DFT results

- ZrO2-Al2O3-TiO2 glass (13.5 mol% TiO2 and 12.4 mol% Al2O3, balance ZrO2): r2SCAN+rVV10 (remark: a learned potential made the glass) amorphous limit of thermal conductivity (Cahill–Pohl) at room temperature 1.2 W m-1 K-1, Cahill-Pohl lower limit to the thermal conductivity at high T 1.4 W m-1 K-1, vL 6.31 km/s, transverse acoustic velocity 3.35 km/s